First-principles data

| Compound | Space group | Case | Method | Result |
|---|---|---|---|---|
| Nb4CN | No. 164 | - | SevenNet-l3i5 (machine-learned potential) | lowest zone-center optical phonon frequency (negative if imaginary) 68.53 cm-1 |
| Li2MgGeTe4 | No. 82 | -1% biaxial strain in the (001) plane | PBEsol | lowest zone-center optical phonon frequency (negative if imaginary) 34.50 cm-1; one-third of the trace of the high-frequency dielectric tensor 7.166; polarization-averaged long-wavelength refractive index 2.677 |
| GeCl4 | I-42m | - | LDA | lowest zone-center optical phonon frequency (negative if imaginary) 65.32 cm-1 |
| Ra2ZnSeO6 | No. 225 | - | PBEsol | lowest zone-center optical phonon frequency (negative if imaginary) 86.29 cm-1 |